Calculated properties

With PBEsol, we obtain for PtPdCo₂Si₄ (Pm) (uniaxial strain ∥ [010]: -3%, transverse dimensions constant) (remark: doubtful: it includes the strain energy of another functional's geometry) an energy relative to the unstrained cell of -5.517 meV/atom.
With LDA, we obtain for LiGaCl4 (C2/m) (+3% uniaxial strain along [010]) an energy relative to the unstrained cell of 3.154 meV/atom and a uniaxial stress, positive in tension of 2.028 GPa.
Calculations on Ga7As6Sb (I-4m2) (+0.8% biaxial strain in the (001) plane) with PBEsol yield an energy relative to the unstrained cell of 0.889 meV/atom and a mean in-plane stress, positive in tension of 0.841 GPa.
Calculations on KInClBr (P4mm) (+2% equibiaxial strain in (100)) with MACE-MPA-0 (machine-learned potential) yield an energy relative to the unstrained cell of 2.416 meV/atom and a mean in-plane stress, positive in tension of 0.566 GPa.